Calculated properties

Pt2Sn3 [P63/mmc], (0001) surface, 13.0 Å film
functional: DFT-PBEsol
density of states within about 0.2 eV of the Fermi level: 0.430 states/eV per atom

TiVSi4(110) surface [F222], 6.1 Å thick
functional: DFT-PBEsol
surface energy: 2.67 J/m²

PdNi5, film with its surfaces parallel to the (100) planes, ≈8-Å-thick layer, film plane {110} in the underlying cubic frame, outermost Ni exchanged for Pt
functional: DFT-PBE
computed band gap: 0.00 eV

InGa2Al2Sb5(11-20) surface [R3m], 4.5 Å thick
functional: DFT (LDA)
electron affinity: 4.01 eV

Li2PtSb [F-43m], (110) surface, 13.5 Å film
functional: DFT-PBE
mean distance to the nearest neighbour: 2.658 Å
distance between the film's outermost nuclei: 11.87 Å
shortest distance between two atoms: 2.556 Å

rock-salt lutetium monosulfide [Fm-3m], substitutional zirconium impurity at the lutetium site (ZrLu), 1 out of 16
functional: DFT-PBEsol
density of states within about 0.4 eV of the Fermi level: 0.393 states/eV per atom

Mg2Zr3O8 [P63mc]
functional: PBE0@PBE
computed widest gap near the Fermi level: 6.712 eV
computed gap between filled and empty levels: 6.712 eV

InTaO4, (001) film, about 8 Å thick, with Te for the outermost O
functional: HSE06@PBE
ionization energy: 4.99 eV

TaS2 (tantalum disulfide), substitutional phosphorus impurity at the sulfur site (PS) in a sheet, 1 out of 24
functional: DFT (r2SCAN)
density of states within about 0.4 eV of the Fermi level: 0.436 states/eV per atom

TiTaC2 [P4/mmm], substitutional niobium impurity at the titanium site (NbTi), 1 out of 8
functional: DFT (r2SCAN)
density of states within about 0.4 eV of the Fermi level: 0.283 states/eV per atom

Cd2ZnS3(11-20) surface [P3m1], 4.1 Å thick
functional: PBE+D3(BJ)
ionization energy: 6.09 eV

HfZrSe2Te2 [Pm]
functional: rev-vdW-DF2
remark: doubtful: it includes the strain energy of another functional's geometry
formation energy: -1.10 eV per atom